Simulation summary

An O atom (neighbours Ga at 1.85 Å (which has 4 O), In at 2.06 Å (5 O), In at 2.26 Å (5 O); 3.21 Å from the defect) at an O vacancy (charge 0; the missing O was bonded to 3 In and 1 Zn; nearest metals Zn at 1.7 Å, In at 1.8 Å, In at 2.6 Å, In at 3.1 Å and In at 3.3 Å) in amorphous InGaZnO$_4$ generated with a cooling rate of 3 K/ps was studied in LAK on r²SCAN geometries (remark: such values missed their lab check; a learned potential made the glass), where its C_Q(¹⁷O) equals 4.71 MHz and its EFG asymmetry parameter η equals 0.28.